## Nb substituting for Hf in amorphous Hf41Si11N48, avg. over sites
RPBE on r2SCAN geometries results
remark: not checked against measurements; a learned potential made the glass; sites were chosen for an easy hop of the host's atom
binding energy to a neighbouring Hf vacancy (positive if they attract): -0.28 eV